DFT results

Calculations on RbCuTiS$_3$ in P2$_1$/m with r2SCAN+SOC yield a VB spin splitting of 0.00 meV, an α (VB spin splitting) of 0.00 eV Å, a spin-orbit-induced spin splitting in the conduction band of 0.00 meV and a conduction band spin splitting parameter α$_c$ of 0.00 eV Å.
Calculations on C13H19NO4S in P21 with r2SCAN+SOC yield a VB spin splitting of 0.00 meV and a spin-orbit-induced spin splitting in the conduction band of 0.00 meV.
Calculations on orthorhombic PtBaO2 in #63 with r2SCAN+SOC yield a VB spin splitting of 0.00 meV, an α (VB spin splitting) of 0.00 eV Å, a spin-orbit-induced spin splitting in the conduction band of 0.00 meV and a conduction band spin splitting parameter α$_c$ of 0.00 eV Å.
Calculations on CsNaHfF$_6$ in P$\bar{3}$1c with r2SCAN+SOC yield a VB spin splitting of 0.00 meV, an α (VB spin splitting) of 0.00 eV Å, a spin-orbit-induced spin splitting in the conduction band of 0.00 meV and a conduction band spin splitting parameter α$_c$ of 0.00 eV Å.
Calculations on PtIn$_6$Si$_2$O$_9$ in Fm$\bar{3}$m with r2SCAN+SOC yield a VB spin splitting of 0.00 meV, an α (VB spin splitting) of 0.00 eV Å, a spin-orbit-induced spin splitting in the conduction band of 0.00 meV and a conduction band spin splitting parameter α$_c$ of 0.00 eV Å.
Calculations on B$_2$S$_2$O$_9$ in C2 with r2SCAN+SOC yield a VB spin splitting of 7 meV and a spin-orbit-induced spin splitting in the conduction band of 0.00 meV.
Calculations on AgAlS$_2$ in R$\bar{3}$m with r2SCAN+SOC yield a VB spin splitting of 0.00 meV, an α (VB spin splitting) of 0.00 eV Å, a spin-orbit-induced spin splitting in the conduction band of 0.00 meV and a conduction band spin splitting parameter α$_c$ of 0.00 eV Å.
With r2SCAN+SOC, we obtain for Rb$_2$SnSeS$_2$ in C2/m a VB spin splitting of 0.00 meV, an α (VB spin splitting) of 0.00 eV Å, a spin-orbit-induced spin splitting in the conduction band of 0.00 meV and a conduction band spin splitting parameter α$_c$ of 0.00 eV Å.